Simulation summary

Within rev-vdW-DF2, monolayer H-MoTe2 on a polar monolayer of α-In2Se3-type Ga2S3 (1×1 on 1×1 cells, the polar layer strained to fit, as the polar layer's dipole switches from away from H-MoTe2 to toward it) (remark: not checked against measurements) is found to have an energy change per unit area of 1.93 meV/Å², a change in the electrostatic potential step ΔV (vacuum above minus vacuum below) of 2.673 V, a change in the conduction band offset (H-MoTe2's edge minus the polar layer's) of -1.128 eV and a change in the mean electrostatic potential at H-MoTe2's atoms relative to the polar layer's of 1.214 V. the GaS/Ga₂S₃ heterobilayer with polar α-In₂Se₃-type Ga₂S₃ (commensurate 1×1 on 1×1 cell with the polar layer strained, on reversal of that layer's dipole to point toward GaS instead of away) was studied in HSE06-D3(BJ) on r2SCAN+rVV10 geometries (remark: not checked against measurements), where its energy change per unit area equals 0.57 meV/Å² and its change in the electrostatic potential step ΔV (vacuum above minus vacuum below) equals 3.335 V. single-layer BN stacked on polar single-layer CuBiP₂Se₆ (√7×√7 on 1×1 cells, rotated by 19°, the polar layer strained to fit, as the polar layer's dipole switches from away from BN to toward it) was studied in optB86b-vdW (remark: not checked against measurements), where its energy change per unit area equals -0.74 meV/Å², its change in the electrostatic potential step ΔV (vacuum above minus vacuum below) equals 0.605 V, its VBO change (BN edge minus polar-layer edge) equals -0.273 eV, its CBO change (BN minus polar layer) equals -0.354 eV and its change in the interlayer electrostatic potential offset (mean over BN atoms minus mean over polar-layer atoms) equals 0.310 V. the SnS₂/Ga₂Se₃ heterobilayer with polar α-In₂Se₃-type Ga₂Se₃ (commensurate 1×1 on 1×1 cell with the polar layer strained, on reversal of that layer's dipole to point toward SnS₂ instead of away) was studied in optB86b-vdW (remark: not checked against measurements; rough, as the gap is nearly or fully closed), where its energy change per unit area equals -0.55 meV/Å², its CBO change (SnS₂ minus polar layer) equals -0.575 eV and its change in the interlayer electrostatic potential offset (mean over SnS₂ atoms minus mean over polar-layer atoms) equals 0.546 V. a GaSe-like GaTe monolayer supported by a monolayer of polar α-phase In₂Se₃ (1×1 on 1×1 cells, the polar layer strained to fit, as the polar layer's dipole switches from away from GaSe-type GaTe to toward it) was studied in optB86b-vdW (remark: not checked against measurements), where its energy change per unit area equals 2.08 meV/Å², its change in the electrostatic potential step ΔV (vacuum above minus vacuum below) equals 1.995 V and its change in the mean electrostatic potential at GaSe-type GaTe's atoms relative to the polar layer's equals 0.895 V. monolayer H-WTe2 on a polar monolayer of α-In2Se3 (2×2 on √3×√3 cells, rotated by 30°, the polar layer strained to fit, as the polar layer's dipole switches from away from H-WTe2 to toward it) was studied in optB86b-vdW (remark: not checked against measurements; rough, as the gap is nearly or fully closed), where its energy change per unit area equals 1.94 meV/Å², its change in the electrostatic potential step ΔV (vacuum above minus vacuum below) equals 1.863 V, its change in the valence band offset (H-WTe2's edge minus the polar layer's) equals -0.787 eV, its change in the conduction band offset (H-WTe2's edge minus the polar layer's) equals -0.751 eV and its change in the mean electrostatic potential at H-WTe2's atoms relative to the polar layer's equals 0.759 V. Within r2SCAN+rVV10, monolayer WS2 on a polar monolayer of α-In2Se3-type Ga2S3 (2×2 on √3×√3 cells, rotated by 30°, the polar layer strained to fit, as the polar layer's dipole switches from away from WS2 to toward it) (remark: not checked against measurements) is found to have an energy change per unit area of 0.55 meV/Å², a change in the electrostatic potential step ΔV (vacuum above minus vacuum below) of 3.000 V, a VBO change (WS₂ edge minus polar-layer edge) of -1.423 eV, a CBO change (WS₂ minus polar layer) of -1.459 eV and a change in the interlayer electrostatic potential offset (mean over WS₂ atoms minus mean over polar-layer atoms) of 1.472 V. the MoS₂/Ga₂S₃ heterobilayer with polar α-In₂Se₃-type Ga₂S₃ (2×2 on √3×√3 cells, rotated by 30°, the polar layer strained to fit, as the polar layer's dipole switches from away from MoS2 to toward it) was studied in optB86b-vdW (remark: not checked against measurements), where its energy change per unit area equals 0.63 meV/Å², its change in the electrostatic potential step ΔV (vacuum above minus vacuum below) equals 2.709 V, its VBO change (MoS₂ edge minus polar-layer edge) equals -1.281 eV and its change in the interlayer electrostatic potential offset (mean over MoS₂ atoms minus mean over polar-layer atoms) equals 1.318 V. Within optB86b-vdW, a heterobilayer of MoS₂ stacked on polar α-In₂Se₃ (√7×√7 on 2×2 cells, rotated by 19°, the polar layer strained to fit, as the polar layer's dipole switches from away from MoS2 to toward it) (remark: not checked against measurements) is found to have an energy change per unit area of 1.15 meV/Å², a change in the electrostatic potential step ΔV (vacuum above minus vacuum below) of 2.078 V, a CBO change (MoS₂ minus polar layer) of -0.981 eV and a change in the interlayer electrostatic potential offset (mean over MoS₂ atoms minus mean over polar-layer atoms) of 0.984 V. the HfSe₂/Ga₂Se₃ heterobilayer with polar α-In₂Se₃-type Ga₂Se₃ (commensurate 1×1 on 1×1 cell with the polar layer strained, on reversal of that layer's dipole to point toward HfSe₂ instead of away) was studied in optB86b-vdW (remark: not checked against measurements; rough, as the gap is nearly or fully closed), where its energy change per unit area equals 0.51 meV/Å², its VBO change (HfSe₂ edge minus polar-layer edge) equals -0.808 eV, its CBO change (HfSe₂ minus polar layer) equals -0.705 eV and its change in the interlayer electrostatic potential offset (mean over HfSe₂ atoms minus mean over polar-layer atoms) equals 0.813 V. Within HSE06-D3(BJ) on r2SCAN+rVV10 geometries, single-layer PtS₂ stacked on polar single-layer CuInP₂S₆ (√3×√3 on 1×1 cells, rotated by 30°, the polar layer strained to fit, as the polar layer's dipole switches from away from PtS2 to toward it) (remark: not checked against measurements; probably too large, from the D3 term) is found to have an energy change per unit area of -4.95 meV/Å². Within optB86b-vdW, single-layer MoS₂ stacked on polar single-layer CuInP₂Se₆ (commensurate 2×2 on 1×1 cell with the polar layer strained, on reversal of that layer's dipole to point toward MoS₂ instead of away) (remark: not checked against measurements) is found to have an energy change per unit area of -1.56 meV/Å², a change in the electrostatic potential step ΔV (vacuum above minus vacuum below) of 0.647 V, a CBO change (MoS₂ minus polar layer) of -0.322 eV and a change in the interlayer electrostatic potential offset (mean over MoS₂ atoms minus mean over polar-layer atoms) of 0.311 V. Within optB86b-vdW, the BN/Ga₂Se₃ heterobilayer with polar α-In₂Se₃-type Ga₂Se₃ (√7×√7 on √3×√3 cells, rotated by 11°, the polar layer strained to fit, as the polar layer's dipole switches from away from BN to toward it) (remark: not checked against measurements) is found to have an energy change per unit area of 0.42 meV/Å², a change in the electrostatic potential step ΔV (vacuum above minus vacuum below) of 2.129 V and a change in the interlayer electrostatic potential offset (mean over BN atoms minus mean over polar-layer atoms) of 1.033 V. Within optB86b-vdW, the ZrSe₂/In₂S₃ heterobilayer with polar α-In₂Se₃-type In₂S₃ (commensurate 1×1 on 1×1 cell with the polar layer strained, on reversal of that layer's dipole to point toward ZrSe₂ instead of away) (remark: not checked against measurements; rough, as the gap is nearly or fully closed) is found to have an energy change per unit area of 0.79 meV/Å², a VBO change (ZrSe₂ edge minus polar-layer edge) of -1.418 eV and a change in the interlayer electrostatic potential offset (mean over ZrSe₂ atoms minus mean over polar-layer atoms) of 1.372 V. Within optB86b-vdW, monolayer SnS2 on a polar monolayer of CuInP2Se6 (√3×√3 on 1×1 cells, rotated by 30°, the polar layer strained to fit, as the polar layer's dipole switches from away from SnS2 to toward it) (remark: not checked against measurements) is found to have an energy change per unit area of -0.60 meV/Å², a change in the electrostatic potential step ΔV (vacuum above minus vacuum below) of 0.566 V, a VBO change (SnS₂ edge minus polar-layer edge) of -0.250 eV and a change in the interlayer electrostatic potential offset (mean over SnS₂ atoms minus mean over polar-layer atoms) of 0.251 V. Within r2SCAN+rVV10, monolayer WS2 on a polar monolayer of CuGaP2Se6 (2×2 on 1×1 cells, the polar layer strained to fit, as the polar layer's dipole switches from away from WS2 to toward it) (remark: not checked against measurements) is found to have an energy change per unit area of -1.45 meV/Å², a change in the electrostatic potential step ΔV (vacuum above minus vacuum below) of 0.683 V, a CBO change (WS₂ minus polar layer) of -0.337 eV and a change in the interlayer electrostatic potential offset (mean over WS₂ atoms minus mean over polar-layer atoms) of 0.313 V. single-layer WS₂ stacked on polar single-layer CuInP₂Se₆ (commensurate 2×2 on 1×1 cell with the polar layer strained, on reversal of that layer's dipole to point toward WS₂ instead of away) was studied in optB86b-vdW (remark: not checked against measurements), where its energy change per unit area equals -1.52 meV/Å², its change in the electrostatic potential step ΔV (vacuum above minus vacuum below) equals 0.647 V, its VBO change (WS₂ edge minus polar-layer edge) equals -0.289 eV, its CBO change (WS₂ minus polar layer) equals -0.328 eV and its change in the interlayer electrostatic potential offset (mean over WS₂ atoms minus mean over polar-layer atoms) equals 0.313 V.